Computed values

rev-vdW-DF2 predicts that β-GeBr4 (at 1 GPa) (remark: doubtful) has an orientationally averaged effective hole mass (harmonic average) of 1.795 m_e. GGA-PBE predicts that Mo3ReS8 in P-6m2 has a density of states within about 0.4 eV of the Fermi energy of 0.255 states/eV per atom. GGA-PBEsol predicts that GeScInSe4 in I-4m2 (-2% uniaxial strain along [001]) has a density of states within about 0.2 eV of the Fermi energy of 0.198 states/eV per atom, an energy relative to the unstrained structure of 3.469 meV per atom and a longitudinal stress in uniaxial tension (+) or compression (−) of -2.329 GPa. GGA-PBEsol gives rock-salt CsH in Fm-3m an orientationally averaged effective hole mass (harmonic average) of 0.623 m_e. r²SCAN gives In4YSc3N8 in P3m1 a cell volume per atom of 15.4 Å^3/atom. GGA-PBEsol gives LaScFe4 in F-43m (+3% uniaxial strain along [001]) a cell volume per atom of 15.0 Å^3/atom. GGA-PBEsol gives a 2D sheet of Sb2SeTe2 (+1% biaxial strain in its plane) (remark: doubtful) an ionization energy of 5.53 eV. SevenNet-0 (machine-learned potential) gives TiTaAl2 in Pmmm (at 6 GPa) (remark: without LO-TO splitting) a highest-frequency Γ mode without LO–TO splitting of 321 cm-1. GGA-PBE predicts that zinc-blende BeTe has a total (electronic + ionic) dielectric constant of 8.6. Experimentally, BaTiO3 (Pm-3m) has a band gap of 3.41 eV (thermal gap from high-temperature equilibrium conductivity (above 600 C), conductivity minimum vs PO2). MS2 gives cubic BaTiO3 in Pm-3m a calculated lowest direct bandgap of 2.223 eV. PBE0@PBE predicts that alpha-NaAlO2 in R-3m (-1% uniaxial strain along [1-100]) has a calculated lowest direct bandgap of 7.199 eV. PET-OMAD-S (machine-learned potential) gives W2GeSi3 in Amm2 (+3% biaxial strain in the (100) plane) an energy relative to the unstrained structure of 36.47 meV per atom and a mean biaxial stress (tension positive) of 13.20 GPa. GGA-PBEsol gives ZnSiN2 in R3m (remark: without LO-TO splitting) a highest-frequency Γ mode without LO–TO splitting of 999 cm-1. GGA-PBE predicts that SnPb4Si in P3m1 (at 1.5 GPa) has a lattice constant a of 4.641 Å, a unit-cell parameter c of 23.53 Å, a mass density of 7.381 g/cm3, an average nearest-neighbor distance of 2.821 Å, a smallest first-neighbour distance of tin of 2.764 Å and a distance from Sn to its farthest first-shell neighbor of 2.963 Å. GGA-PBEsol gives a sheet of In2Ga4Se3S3 (+6% uniaxial strain along a shortest lattice vector, other dimensions held) an electron band mass of 0.19 m_e. GGA-PBE gives HfZrTi2O8 in Pm (+0.8% biaxial strain in the (001) plane) an electron band mass of 1.06 m_e.